Computed values

1. 4H-SiC (space group P63mc), B on C's site next to P on Si's site, 4H polytype, charge +1, spin 1/2, on the quasi-cubic site of C and the quasi-cubic site of Si, about C1 symmetry, nucleus: Si with 3 C at 1.87 to 1.91 Å and 1 B at 2.00 Å, 2.0 Å from the atom with the most spin: DD-PBE0 on HSE06 geometries (remark: the isotropic part lacks core polarization) ²⁹Si isotropic hyperfine coupling constant 1.25 MHz, b(²⁹Si) (A∥ = a + 2b) -11.9 MHz
2. polar orthorhombic (Pca21) Hf0.5Zr0.5O2 with Ba on 3.12% of the cation sites and compensating vacancies on 1.56% of the O sites, (111) film at +3% biaxial strain, one quasi-random Zr16Hf15BaO63 cell, uniform polarization reversal with oxygen crossing the cation planes, through Pbcm: GGA-PBEsol (remark: the same calculation in r2SCAN+rVV10 missed its lab check; real films switch at far lower fields) Ec (intrinsic, max. path slope, forward) 17.1 MV/cm, intrinsic coercive field from max. dE/dP along the path, backward switching 15.0 MV/cm
3. amorphous In-Ga-Zn oxide (In:Ga:Zn = 2:1:3), O atom (bonded to 2 In and 2 Zn; 3.69 Å from the defect) at interstitial H (charge -1; as a hydroxyl; nearest metals Zn at 2.1 Å, Zn at 2.3 Å, Zn at 2.4 Å, In at 2.5 Å and In at 2.7 Å): r²SCAN (remark: not checked against measurements; a learned potential made the glass; the structure isn't a minimum in HSE06; metals trap two of the electrons, and in HSE06 such forms are almost never as stable as charge +1; includes a lasting rearrangement of the glass; without the cell's charged background, about 0.2 eV higher per unit of positive charge; with the core hole its sign may differ) O 1s BE shift (initial state only) vs. mean O BE of the defect-free film -0.18 eV, O 1s binding energy shift without final-state effects, relative to the same atom in the absence of the defect -0.14 eV
4. baddeleyite (zirconia), nearest-neighbor Cl_O–Ta_Zr pair, in its lowest form at each charge: HSE06 (remark: the supercell may bias an open shell's anisotropy; not checked against measurements) thermodynamic transition level ε(+1/0) relative to the valence band maximum at a hydrostatic volumetric strain of -1.5% 4.607 eV, thermodynamic transition level ε(+1/0) relative to the valence band maximum at a hydrostatic volumetric strain of +1.5% 4.563 eV, (+1/0) charge transition level above the VBM at -2% biaxial strain in the (001) plane 4.663 eV, (+1/0) charge transition level above the VBM at +2% biaxial strain in the (001) plane 4.527 eV, (+1/0) charge transition level above the VBM at -1% strain under uniaxial stress along [100] 4.616 eV, (+1/0) charge transition level above the VBM at +1% strain under uniaxial stress along [100] 4.534 eV
5. Si₂Ge≡Si• centre near the interface of SiO2 on Si0.5Ge0.5(001) pseudomorphically strained to Si, 0.8 Å into the Si0.5Ge0.5 from interface 2, total charge 0, reaction: Si-H + H2O → Si-OH + H2: RPBE (remark: one path at one site in one model; not checked against measurements) EIS − [E(neutral passivated site) + E(H2O, gas)] 0.95 eV, ΔETS relative to a lone neutral passivated DB and H2O gas 2.06 eV, product-state energy referenced to the isolated neutral passivated defect and gaseous H2O 0.75 eV
6. wurtzite AlN(0001) capacitor with short-circuited Pt(111) electrodes, 8 cation planes thick, fcc Pt strained to fit the film, abrupt single-domain model, with 1/3 N added for each outermost cation at its top interface, polarized away from the top interface: PBEsol with a finer k-mesh on r2SCAN+rVV10 geometries (remark: the same calculation in HSE06 missed its lab check; an electrode reconstructed) n-type SBH (polarization away from the interface) 2.13 eV, electron injection barrier at the electrode to which the polarization points 3.01 eV, hole barrier height for polarization directed away from the interface 2.12 eV, p-type SBH (polarization into the interface) 1.24 eV
7. amorphous multicomponent oxide with In, Ga and Zn cations in a mole ratio of 2:1:2, Zn atom (bonded to 4 O at 1.91 to 2.04 Å), defect-free, quenched sample 5: LAK on r2SCAN geometries (remark: such values missed their lab check; a learned potential made the glass) C_Q (e²qQ/h) of ⁶⁷Zn 16.3 MHz
8. HfO2(-111) (monoclinic, clean surface), ordered monolayer of the phosphonic acid C6H2F5O3P (R-PO(OH)2 → RPO3H* + H*, R = pentafluorophenyl, H* on a surface anion), 2.29 molecules per nm², 1 per cell: optB88-vdW on rev-vdW-DF2 geometries (remark: this kind of calculation missed its lab check; such changes were mostly too negative; protons moved, so the layer isn't quite the equation's product) ΔΦ (vacuum level shift, no band bending) -0.06 eV
9. CHC* → C2* + H* step on the (101) face of Al/Cu-terminated θ-CuAl2: RPBE//rev-vdW-DF2 (remark: not checked against measurements; the surface itself rearranges) reaction energy at infinite separation of the adsorbed species 0.60 eV
10. a single Hf adatom at a close-packed step of Nb(110): GGA-PBEsol adatom energy at the step bottom relative to the terrace -1.310 eV
11. AlTi2C (space group P63/mmc), V_C–F complex: PBEsol on rescaled r2SCAN geometries (remark: not checked against measurements) log₁₀ cv for 50% F trapping at 100 °C (cv in vacancies per host atom) -18.8, log₁₀ cv for 50% F trapping at 400 °C (cv in vacancies per host atom) -10.5, log₁₀ cv for 50% F trapping at 800 °C (cv in vacancies per host atom) -6.6
12. first transition state in the aqueous cleavage of the Si-Si bond of SiH(OH)-SiH2 in the ring SiH(OH)(SiH2)5 (a cluster model of amorphous silicon) by HF, 3 further explicit waters, etchant at 1 mol/L, associative path; at this point: Si-F forms and 2 H transfers: B3LYP-D4/C-PCM d(Si–Si) for the bond to the leaving group 2.359 Å, abs(ν_imag) 538 cm-1, r(Si–F, forming) 2.015 Å, ∠(incoming group···central atom–leaving group) 84 deg
13. alpha-cristobalite SiO2 (101) surface carrying 4.9 × 10¹⁴ single silanols/cm², band of the antisymmetric Hf-Cl stretch of Cl bonded to Hf (one mode per cell) at the reacting site after the step Zr-O-H* + HfCl4 → Zr-O-HfCl3* + HCl (earlier: ZrCl4 binds at O-H and loses Cl as HCl, then H2O replaces the grafted group's Cl with OH, releasing HCl (three times)), 1.6 nm² cell: r2SCAN+rVV10 (remark: such values missed their lab check in r2SCAN+rVV10; the product may have lower forms; less sure, as it couples to atoms that were held) harmonic vibrational frequency 311 cm-1
14. surface step CH2CH* → CH2* + CH* on molybdenum/silicon-terminated tetragonal MoSi2(110): harmonic transition-state theory on rev-vdW-DF2 (remark: this method missed its lab check on barriers) log₁₀ of the forward rate constant kf (s⁻¹) at 200 °C 4.1, log₁₀ of the forward rate constant kf (s⁻¹) at 300 °C 5.7, log₁₀ of the forward rate constant kf (s⁻¹) at 400 °C 6.7, log₁₀(k_−1/s⁻¹), reverse step, per site with θ = 1 for each reacting adsorbate, T = 300 °C -1.0
15. threefold-coordinated Si atom with one dangling bond and three Si neighbours, near the interface between HfO2 and Si(001), 0.7 Å into the Si from interface 2, the lower (001) face of Si against HfO2, total charge 0, reaction: among the atoms of Si-H + HCl, a step that breaks Si-H, O-H and Hf-Cl and forms Si-Cl, Hf-Cl, Hf-H and H-H: r²SCAN (remark: one path at one site in one model; a more direct path may be much lower; not checked against measurements) ΔETS relative to a lone neutral passivated DB and HCl gas 1.14 eV
16. antipolar orthorhombic (Pbca) ZrO2 with Ce on 6.25% of the cation sites, clamped to the polar phase's (001) plane at +3% biaxial strain, in its own lowest orientation, one quasi-random Zr30Ce2O64 cell: r2SCAN+rVV10 effective coordination number around Ce 6.7, d_mean(Ce), bond length 2.287 Å, effective coordination number around Zr 6.8, d_mean(Zr), bond length 2.172 Å, effective coordination number around O 3.4, d_mean(O), bond length 2.175 Å
17. P substituting for Sc at the coincidence interface of Al3Sc(111) with Ti(0001), substituting for Sc 0.6 Å from the interface plane, one solute atom per 0.87 nm², matched at 1:4 surface cells, rotated by 0°, Ti strained by -1.6% and -1.6%: r²SCAN (remark: not checked against measurements; an idealized interface, with no sites tried inside the Ti) energy change on moving the solute from a substitutional site in bulk Al3Sc to the segregation site -2.11 eV
18. the gas-phase protolysis Si(OCH3)(OH)3 + H2O → Si(OH)4 + CH3OH: r2SCAN-D4//ωB97X-D3(BJ) H(products) − H(reactants) at 298 K 2.2 kJ/mol
19. aqueous [Ta(C5H9NO2)(OH)5], octahedral, singlet, ligand bound by 1 carboxyl O, protonated at amine N; ligand, in any protonation state: L-prolinate: B3LYP-D4/C-PCM with no outer waters Ta–O(carboxyl) bond length 2.213 Å, shortest tantalum–hydroxide bond length 1.951 Å, max. tantalum–hydroxide bond length r(Ta–OH) 2.006 Å
20. ordered Hf0.5Zr0.5O2 (space group Pc), nearest-neighbor Al_Zr–N_O pair, polar orthorhombic phase, Hf and Zr in alternate (001) planes, charge -1, spin 1/2, on the O site with 1 Hf and 2 Zr at a mean 2.11 Å, about C1 symmetry, nucleus: N with 1 Al at 1.97 Å, 1 Hf at 2.22 Å and 1 Zr at 2.25 Å, part of the defect and with the most spin: DD-PBE0 on HSE06 geometries ¹⁴N Fermi contact hyperfine constant 21.3 MHz, ¹⁴N dipolar HFCC A_dip (A∥ = A_iso + 2A_dip) 37.8 MHz, quadrupolar coupling constant CQ for nitrogen-14 5.70 MHz, Voronoi atomic spin population ρ 0.864 electrons
21. reactant complex of the gas-phase ligand exchange Rh(EtCp)(cod) + Al(CH3)3 → Rh(CH3)(cod) + Al(EtCp)(CH3)2, singlet; cod: 1,5-cyclooctadiene: PW6B95-D3(BJ)//ωB97X-D3(BJ) (remark: not checked against measurements) ΔH(298 K) relative to separated reactants -44.7 kJ/mol
22. originally pristine β-phase Si3N4(10-10) surface that has adsorbed 2.3 HBr per square nanometer, 1.32 nm² cell: r2SCAN+rVV10 (remark: a rebuilt layer, which a real surface needn't reach) no. of broken back bonds (whole cell) 3
23. gaseous MnCp(C2H4)(CO)2⁺, doublet, cation of: dicarbonyl(cyclopentadienyl)(ethylene)manganese: ωB97X-D3(BJ) θ_max(C–Mn–Cp) 120 deg, C2H4-Mn-Cp angle 130 degrees
24. an NbOI2-type monolayer of NbOI2, at +1% biaxial strain, relaxed from a polar start: GGA-PBEsol (remark: not checked against measurements) 2D stress component parallel to the metal–oxygen chains, tensile positive 0.91 N/m, σ^2D along the halogen-bridged axis (positive if tensile) 0.71 N/m
25. amorphous In-Ga-Zn oxide (In:Ga:Zn = 2:1:1), O atom (neighbours Ga at 1.80 Å (which has 4 O), Ga at 1.89 Å (5 O), In at 2.13 Å (6 O); 3.46 Å from the defect) at an O vacancy holding one H (charge +1; as H on metal; the missing O was bonded to 1 In, 2 Ga and 1 Zn; nearest metals Ga at 1.8 Å, Zn at 1.8 Å, In at 2.2 Å, Ga at 2.9 Å and In at 3.7 Å): HSE06 on r2SCAN geometries (remark: such values missed their lab check; a learned potential made the glass) C_Q (e²qQ/h) of ¹⁷O 4.63 MHz, EFG tensor asymmetry 0.57
26. gallium substituting for hafnium near the interface of amorphous HfO2 on amorphous InGaZnO4, 0.6 Å into the amorphous HfO2 from interface 2, at a site bonded to 8 O: HSE06 (remark: one site in one model; a metastable level; this method missed its lab check; includes rebonding) optical (vertical) transition level ε_opt(0→-1) with respect to the valence band maximum of amorphous InGaZnO4 3.17 eV, E_rel (q: 0 → -1, after the vertical transition) 1.72 eV, optical (vertical) transition level ε_opt(-1→0) with respect to the valence band maximum of amorphous InGaZnO4 0.36 eV, E_rel (q: -1 → 0, after the vertical transition) 1.09 eV, mass-weighted distortion ΔQ (0/-1) 9.2 amu^½ Å
27. dissociation of adsorbed Ni(acac) into Ni* and acac* on Ni/Si-terminated NiSi(111), acac: acetylacetonate: r2SCAN+rVV10//rev-vdW-DF2 (remark: the same calculation in rev-vdW-DF2 missed its lab check; no saddle was found on the path) energy of the highest point on the proposed path relative to the adsorbed reactant 0.16 eV
28. amorphous multicomponent oxide with In, Ga and Zn cations in a mole ratio of 3:1:1, Ga atom (bonded to 4 O; 3.27 Å from the defect) at interstitial H (charge -1; as H on metal; nearest metals In at 1.9 Å, In at 1.9 Å, Ga at 3.2 Å, Ga at 3.3 Å and Ga at 3.3 Å): HSE06 on r2SCAN geometries (remark: such values missed their lab check; a learned potential made the glass; usually not the lowest form at this charge; the sign means little, as η is near 1) ⁷¹Ga QCC (C_Q) -23.0 MHz
29. aqueous cleavage of the Si-O bond of Si(OH)3-OGe(OH)3 (a cluster model of SiGe's oxide) by HF with H3PO4, 3 further explicit waters, etchant at 1 mol/L, its parts already together, an alternative to the lowest path found, associative path: r2SCAN-D4/SMD//B3LYP-D4 (remark: this method missed its lab check) Gibbs energy of activation at 25 °C taken as the largest increase from the reactants or any preceding minimum 49.0 kJ/mol
30. cubic yttrium oxide (space group Ia-3), nearest-neighbor F_O–N_O pair, charge -1, spin 1/2, about C1 symmetry, nucleus: O with 4 Y at 2.21 to 2.30 Å, 4.56 Å from the atom with the most spin: HSE06 (remark: this charge is never the stable one; the sign means little, as η is near 1) e²qQ/h for ¹⁷O 1.09 MHz, asymmetry parameter of the electric-field-gradient (EFG) tensor 0.97
31. amorphous multicomponent oxide with In, Ga and Zn cations in a mole ratio of 1:3:6, O atom (bonded to 1 Ga and 2 Zn; 2.75 Å from the defect) at an O vacancy with one H 2.5 Å away (charge -1; as H on metal; the missing O was bonded to 1 Ga and 2 Zn; the metals nearest to the vacant site are Zn at 1.3 Å, Ga at 1.7 Å, Ga at 2.8 Å, Zn at 2.9 Å and Zn at 3.4 Å): LAK on r2SCAN geometries (remark: such values missed their lab check; a learned potential made the glass; metals trap two of the electrons, and in HSE06 such forms are almost never as stable as charge +1) C_Q (e²qQ/h) of ¹⁷O 4.96 MHz
32. N vacancy near the interface of Si3N4 on the polar faces of Al0.25Ga0.75N, 3.9 Å into the Al0.25Ga0.75N from interface 1, the metal face, (0001), of Al0.25Ga0.75N against Si3N4, at a site bonded to 4 Ga: HSE06 (remark: one site in one model; this method missed its lab check; includes rebonding) mass-weighted distortion ΔQ (+3/+1) 7.7 amu^½ Å